First-principles data

formula  space group  method  shallow-donor binding energy in the hydrogenic effective-mass approximation [meV]  effective donor Bohr radius a<sub>D</sub> [Å]  static dielectric constant for point-charge screening
ZnGaAsS  Pmn2<sub>1</sub>  DFT-r2SCAN  13.9  47.1  11.0
CuAl<sub>2</sub>AsSe<sub>2</sub>  I-4m2  DFT-r2SCAN  36.4  21.1  9.4
MgZn<sub>2</sub>S<sub>3</sub>  Fdd2  DFT-r2SCAN  57.5  16.2  7.8
MgZnTeSe  R3m  r2SCAN+rVV10  32.2  26.6  8.4
Zn<sub>2</sub>SeS  P-4m2  r2SCAN+rVV10  30.3  26.7  8.9
InSiS3  P-31m  r2SCAN+rVV10  30.8  22.4  10.6
SrGa2As2  P2/m  DFT-r2SCAN  6.6  61.4  17.4
In<sub>2</sub>TeSe  P-6m2  DFT-r2SCAN  16.8  42.7  9.9
Ga<sub>27</sub>As<sub>26</sub>N  P1  DFT-r2SCAN  3.7  138.5  14.1
K<sub>2</sub>P  R-3m  DFT-r2SCAN  46.5  15.6  10.0
zinc-blende ZnSe  -  r2SCAN+rVV10  20.9  37.1  9.3
DyBiSe<sub>3</sub>  R3m  r2SCAN+rVV10  10.5  28.7  24.7
Ca2HgSe3  Cc  r2SCAN+rVV10  64.1  12.4  9.4
Cu2SiSe3  Cc  DFT-r2SCAN  12.0  49.1  12.2
Ag4Hg3Sn2Se9  P1  r2SCAN+rVV10  8.5  54.3  15.7
Zn<sub>3</sub>BeSe<sub>4</sub>  P-43m  DFT-r2SCAN  28.7  27.7  9.0
Li<sub>2</sub>InAlTe<sub>4</sub>  C2  r2SCAN+rVV10  71.8  12.1  8.4
NaInS<sub>2</sub>  Pna2<sub>1</sub>  DFT-r2SCAN  105.6  10.0  7.0
KScSe<sub>4</sub>  P4/nbm  r2SCAN+rVV10  117.7  5.5  11.2
AgZn<sub>2</sub>AlO<sub>4</sub>  I-42m  DFT-r2SCAN  55.2  14.6  8.9
BaGaF5  P212121  DFT-r2SCAN  212.4  4.6  9.0
YAl3N4  Cm  DFT-r2SCAN  41.3  16.8  10.3
CaWN<sub>3</sub>  C2/m  DFT-r2SCAN  88.1  4.77  16.7
Cu<sub>2</sub>Ga<sub>2</sub>TeS<sub>3</sub>  C2  DFT-r2SCAN  17.4  37.3  11.1
InAlO<sub>3</sub>  P6<sub>3</sub>/mmc  DFT-r2SCAN  51.3  14.2  9.8
SrAu<sub>2</sub>SnS<sub>4</sub>  I222  DFT-r2SCAN  50.1  12.0  12.6
NaMgAs  P4/nmm  r2SCAN+rVV10  12.1  40.5  14.7
GeSiS<sub>4</sub>  I-4  r2SCAN+rVV10  215.2  4.4  7.8
TlBSe<sub>3</sub>  Cc  DFT-r2SCAN  19.2  19.2  20.3
wurtzite-stannite Cu<sub>2</sub>HgSiS<sub>4</sub>  -  DFT-r2SCAN  20.0  29.2  12.4
chalcopyrite CuAlS<sub>2</sub>  -  DFT-r2SCAN  99.5  9.0  7.9
Ga<sub>2</sub>TeS<sub>2</sub>  I4<sub>1</sub>md  DFT-r2SCAN  95.7  9.1  8.4